DFT results

| compound | case | method | remark | quadrupole coupling C_Q of ¹⁷O [MHz] |
|---|---|---|---|---|
| underdense amorphous InGaZnO4 of density 5.53 g/cm³ | O atom (bonded to 1 Ga and 2 Zn; 2.73 Å from the defect) at an O vacancy holding two H (charge 0; as two H on metals; the missing O was bonded to 1 Ga and 2 Zn; nearest metals Zn at 1.7 Å, Ga at 2.2 Å, Zn at 2.6 Å, Zn at 3.3 Å and Ga at 3.7 Å) | LAK on r2SCAN geometries | such values missed their lab check; a learned potential made the glass; includes a lasting rearrangement of the glass | 4.26 |